- Tl-doped InP (F-43m, 6.25% of In sites substituted, 1.2×10²¹ cm⁻³), periodic doping, neutral charge state, lattice vectors held at pristine r2SCAN+rVV10 values, SOC off: TASK on r2SCAN geometries (remark: not checked against measurements) rms electron–impurity matrix element times supercell volume at momentum transfer 1.07 Å⁻¹, 0.81 eV from the band edge 85 eV Å³
- ZrHfO4 (Pc), lanthanum replacing zirconium complexed with nitrogen replacing oxygen, polar orthorhombic phase, Hf and Zr in alternate (001) planes, charge +2, on the O site with 2 Hf at 2.04 to 2.13 Å and 1 Zr at 2.17 Å, atom: Hf with 6 O at 2.08 to 2.22 Å and 1 N at 2.28 Å, 2.2 Å from the defect: r²SCAN ground-state q_Bader(Hf) 2.61 e, change in Hf Bader charge relative to the perfect crystal -0.05 e
- Ti5Si3 (P63/mcm), nitrogen interstitial, most favorable site, N 6-fold coordinated to Ti, μ_N referenced to NH3 consumed and H2 formed: PBEsol on rescaled r2SCAN geometries (remark: not checked against measurements) solution energy without ZPE correction -2.83 eV, solution energy including r2SCAN zero-point energy -3.26 eV
- Ni2Si (Pnma), Mg on Ni's site, the lowest of the inequivalent sites, rich limits set by the pure elements or spontaneous vacancies, ignoring other compounds: PBEsol on r2SCAN geometries (remark: not checked against measurements) dissolution energy of Mg from bulk Mg (Ni-rich) 1.33 eV, dissolution energy of Mg from bulk Mg (Si-rich) 0.39 eV
- β-phase Ga2O3 (010) facet with a hydroxyl layer of 5.8 terminally bound and 5.8 bridge-bonded OH per nm², surface Ga atom (bonded to 5 O, and to O of the adsorbate; 1.8 Å below the adsorbate-free surface's top heavy atom) beside the adsorbed product of the step O-GaEt2* + H2O → O-GaEt(OH)* + C2H6 (earlier: GaEt3 binds at O-H and loses Et as C2H6), 0.73 nm⁻² coverage: PBEsol ΔSCF on r2SCAN+rVV10 geometries (remark: its lab check passed, but had no case like this; the product may have lower forms) Ga 2p3/2 chemical shift referenced to the substrate's own Ga 2p3/2 line -0.18 eV
- CH3CNCH2* dissociating to CH3C* + CH2N* on Al/Cu-terminated θ-CuAl2 (101): optB88-vdW//rev-vdW-DF2 (remark: not checked against measurements) energy change of the surface reaction, each species adsorbed on its own 0.17 eV
- breaking of the silicon–oxygen bond of Si(OH)3–OB(OH)2, a molecular model of borosilicate glass, by H3PO4 together with the H3O⁺ ion in water, associative mechanism, 3 additional explicit waters, preformed etchant complex at 1 mol/L: r2SCAN-D4/SMD//B3LYP-D4 (remark: this method missed its lab check; the change with temperature is unreliable) base-10 logarithm of the per-bond Eyring rate in s⁻¹ at 80 °C and a pre-associated etchant concentration of 1 mol L⁻¹ 2.3, base-10 logarithm of the per-bond Eyring rate in s⁻¹ at 160 °C and a pre-associated etchant concentration of 1 mol L⁻¹ 2.2
- β-Si3N4(0001) with 6.0 OH/nm² and 6.0 NH/nm², band of the Si-O stretch of OH bonded to Si (3 modes per cell) at the reacting site before the step O-H* + HfCl4 → O-HfCl3* + HCl, cell covering 1.5 square nanometres: rev-vdW-DF2 (remark: such values missed their lab check in r2SCAN+rVV10) intensity-weighted ⟨ν̃_harm⟩ 882 1/cm
- (10-10) face of GaN with one F adsorbed on each topmost Ga site and one H on each topmost N site, etch step *GaF + HCl(g) → *GaF-Cl + H (on 1 N) (HCl splitting its H-Cl bond), computational cell spanning 0.99 nm² in the surface plane: rev-vdW-DF2//r2SCAN+rVV10 (remark: not checked against measurements; other bonds change too) reaction energy of the same dissociation, from separated reactants to the lowest product found (bonding may differ from the equation) 0.25 eV
- amorphous mixed oxide of indium, gallium and zinc in the atomic proportions 1:1:2, nearest metal to an H on metal at an O vacancy holding two H (charge +2): r2SCAN ΔSCF (remark: not checked against measurements; a learned potential made the glass; some sites include a lasting rearrangement of the glass) 1σ scatter in ΔE_B(Zn 2p) over 6 sites where the atom is Zn 0.20 eV
- 4H-SiC (P63mc), Pt on Si's site, 4H polytype, charge 0, spin 1, on the hexagonal site of Si, about Cs symmetry, nucleus: Pt with 4 C at 2.03 to 2.09 Å, part of the defect and with the most spin: PBEsol on HSE06 geometries (remark: transition-metal guests' couplings missed their lab check; the ground state is unsure; much of the isotropic part may be the PAW potential's error; the orbital term is left out, and may be large) A_iso(¹⁹⁵Pt) -264 MHz
- α-cristobalite SiO2(101) with 4.9 single silanols per nm², band of the O-H stretch of weakly hydrogen-bonded OH bonded to Si (the higher in wavenumber of 2 such; 2 modes per cell) at the reacting site before the step O-HfCl3* + glycol → O-HfCl2(OCH2CH2OH)* + HCl (earlier: HfCl4 binds at O-H and loses Cl as HCl), 1.6 nm² cell: r2SCAN+rVV10 average length of the bonds undergoing the stretching vibration 0.963 Å, Cartesian spring constant between the bonded atoms along the internuclear axis 49.1 eV/Å², hydrogen-bond H···acceptor distance (Cl or O acceptor) 2.54 Å
- Si, substitutional gold complexed with a manganese interstitial, charge 0, spin 2, about Cs symmetry, nucleus: Si with 3 Si at 2.33 to 2.38 Å, 1 Au at 2.44 Å and 1 Mn at 2.77 Å, 2.77 Å from the atom with the most spin: HSE (remark: sensitive to the k-mesh; the isotropic part lacks core polarization) ²⁹Si HFC A_xx (principal value of smallest magnitude) -8.87 MHz, intermediate-magnitude principal value of the ²⁹Si hyperfine tensor -10.1 MHz, ²⁹Si HF tensor principal value A_ii (largest in magnitude) -14.9 MHz
- a-InGaZnO4 at a low density of 5.24 g/cm³, O atom (of those within 4 Å) whose 1s level changes most at an O vacancy holding two H (charge 0): HSE06 ΔSCF on r2SCAN geometries (remark: not checked against measurements; a learned potential made the glass; some sites include a lasting rearrangement of the glass) O 1s BE shift vs. the defect-free film's O mean (average of 9 sites) 0.11 eV, minimum ΔE_B(O 1s) over 9 sites, referenced to the mean for O in the defect-free film -0.93 eV, maximum ΔE_B(O 1s) over 9 sites, referenced to the mean for O in the defect-free film 0.85 eV, dispersion (1 s.d.) of oxygen 1s core-level shifts among 9 sites 0.52 eV
- amorphous indium zinc oxide with an atomic In:Zn ratio of 2:1, Zn atom (bonded to 4 O; 2.97 Å from the defect) at an O vacancy holding two H (charge 0; as two H on metals; the missing O was bonded to 1 In and 2 Zn; nearest metals Zn at 2.0 Å, In at 2.1 Å, Zn at 2.3 Å, In at 3.4 Å and In at 3.4 Å): r²SCAN (remark: such values missed their lab check; a learned potential made the glass) ⁶⁷Zn NQCC (C_Q) 21.8 MHz, electric field gradient asymmetry parameter 0.81
- gas-phase dissociation TeH(NEt2) → Te(NEt2) + H: r2SCAN-D4//ωB97X-D3(BJ) (remark: not checked against measurements) ΔE_diss(0 K) 2.38 eV
- RuTi (Pm-3m), Sb migration by the vacancy mechanism, on Ti's site, paired with a vacancy of Ti: r²SCAN (remark: not checked against measurements; activation energies built on it missed their lab check) migration barrier in all three dimensions 2.81 eV, E_saddle,max (solute hops) − E_min (solute–vacancy pair) 2.81 eV
- CH2CH* → C2H2* + H* on Al-precovered Al/Rh-terminated RhAl(110) (15.8 Al/nm²), 1.01 nm² of surface per periodic cell: r2SCAN+rVV10//rev-vdW-DF2 (remark: not checked against measurements; the surface itself rearranges) energy change of the surface reaction, each species adsorbed on its own 0.29 eV
- bare (111)-oriented aluminum surface, Zn atom (bonded to 7 Al of the surface) of the adsorbed product of the step ZnEt* → Zn* + Et* (earlier: ZnEt2 dissociates at its bond to Et), 0.91 nm⁻² coverage: r2SCAN on r2SCAN+rVV10 geometries (remark: the product may have lower forms) ground-state partial charge on Zn from Bader analysis -1.20 e, Zn Bader charge (core-hole state, incl. hole charge) -1.42 e, number of electrons gained by the adsorbate on core-hole formation from Bader analysis, which overestimates the charge transfer 1.21
- amorphous indium zinc oxide with an atomic In:Zn ratio of 1:5, 11 O atoms (those within 4 Å of the defect) at an O vacancy holding one H (charge +1; as H on metal; the missing O was bonded to 4 Zn; nearest metals Zn at 1.9 Å, Zn at 2.0 Å, Zn at 2.2 Å, Zn at 2.3 Å and Zn at 2.7 Å): r²SCAN (remark: not checked against measurements; a learned potential made the glass; without the cell's charged background, about 0.2 eV higher per unit of positive charge) mean O 1s binding energy shift in the initial-state approximation, relative to the same atoms without the defect 0.13 eV
- amorphous Ta2O5 with 4.7 OH per nm², reaction O-TaCl4* + H2O → O-TaCl3(OH)* + HCl (co-reactant's ligand exchange; following O-H* + TaCl5 → O-TaCl4* + HCl; the grafted Ta is bonded to one O of the surface; one surface proton has also moved), 1.27 nm² cell: HSE06-D3(BJ)//r2SCAN+rVV10 (remark: one patch of a glass that a learned potential made; the reference surface relaxed to a lower form) calculated thin-slab band gap with surface states for the starting surface 4.50 eV, position of the slab's highest filled level on the vacuum scale prior to the reaction step -8.49 eV, pre-reaction slab LUMO (vs. vacuum) -3.99 eV, calculated HOMO–LUMO gap of the thin slab after reaction (including surface states, any gaseous by-product removed) 4.79 eV, highest occupied level of the slab relative to the vacuum level after the reaction and removal of any gaseous product -7.97 eV, E_LUMO − E_vac of the slab after reaction, with any gaseous byproduct removed -3.18 eV
- O vacancy with added NH near the interface of nitrided SiO2 on the polar faces of 4H-SiC, Si-face (0001) 4H-SiC/nitrided a-SiO2 interface 1, 0.9 Å on the SiO2 side: r²SCAN (remark: one site in one model; shallow levels aren't counted; the passivant doesn't stay bonded at the defect; includes a wider rearrangement of the stack; its rebonding leaves an atom further out short of a bond) favoured charge state with the Fermi energy at the 4H-SiC VBM 2 e, lowest-formation-energy charge state at the 4H-SiC conduction band minimum 0.00 e
- F diffusion into the Si-terminated TaSi2(10-12) surface, 4.9 at./nm² of adsorbed F (5 per simulation cell), surface-to-subsurface migration of the weakest-bound atom between its most stable sites, final depth up to 2.15 Å, others as surface spectators: r2SCAN+rVV10 on rescaled rev-vdW-DF2 geometries (remark: not checked against measurements) zero-point-exclusive overall barrier height 3.82 eV
- monoclinic HfO2, tungsten replacing hafnium complexed with a hydrogen interstitial, spin magnetic moments of 1 and 2 μB in charge states +2 and +1, respectively, metastable in charge state +1: r²SCAN (remark: the spin is unsure; the pair isn't bound at some charges; the host also self-traps holes; such barriers missed their lab check, and real ones can be far lower) Marcus barrier for hole capture in charge state +1 0.80 eV